Copper at the niobium position in C15 NbCr2 (1 in 8) was studied in SG4, where its ΔE_sub equals 1.2 eV.
Within PBEsol+DMFT, oxygen at the sulfur position (site 4 of 5) in Mo2Re2S5Te3 in Pm (1 in 10) is found to have a max. long-lived d moment (PM state) of 0.103 Bohr magnetons and an instantaneous d-shell moment (maximum over sites) of 1.772 Bohr magnetons.
Within vdW-DF, the (110) Ag3PTe4 surface in Pmn21 (11.3 Å film) (remark: doubtful: it includes the strain energy of another functional's geometry) is found to have a surface energy γ of 0.1 J/m².
Within hybrid DFT (HSE06), the (11-20) surface of RbNaPb2As2 in P3m1 (8.5 Å film) is found to have a ⟨dNN⟩ of 2.886 angstrom, a z_max − z_min of the slab's atomic positions of 7.498 angstrom and a closest atom–atom distance of 2.672 angstrom.
Indium at the calcium position in calcium scandium gold selenide CaScAuSe3 in P21/m (1 in 4) was studied in DFT (r2SCAN), where its ΔE_sub equals 3.6 eV.
Co substituting for Si (next to 4 Hf and 4 Si) in HfSi2 in C2/c (1 in 20) was studied in r2SCAN+rVV10, where its density of electronic states g(E) within roughly 0.4 eV on either side of the Fermi level equals 0.310 states/eV per atom.
Within WC, a neutral lanthanum vacancy defect (site 3 of 3) in lanthanum titanium oxide La3Ti4O12 in Amm2 (38-atom cell) is found to have a density of electronic states g(E) within roughly 0.4 eV on either side of the Fermi level of 0.424 states/eV per atom.
A neutral tellurium vacancy defect (site 1 of 3) in Ga8Te3Se4S in Pm (32-atom cell, from the pure elements) was studied in DFT-LDA (remark: doubtful: it includes the strain energy of another functional's geometry), where its ΔEf equals 2.5 eV.
the (100) AgSbS2 surface in P4mm (5.5 Å film) was studied in rMS-RPBEl (remark: doubtful), where its surface energy γ equals 0.0 J/m².
Within vdW-DF2, phosphorus at the arsenic position in barium copper arsenide BaCu6As2 in P4/mmm (1 in 8) is found to have a density of electronic states g(E) within roughly 0.4 eV on either side of the Fermi level of 0.280 states/eV per atom.
The (100) surface plane of TiV2Mn intermetallic in Immm (5.8 Å film) was studied in BEEF-vdW, where its electron work function equals 3.8 eV.
Within r2SCAN+D3(BJ)-ATM+SOC, a neutral N vacancy in BaCuN in P42/mmc (24-atom cell, from the pure elements) is found to have a ΔEf of 2.0 eV.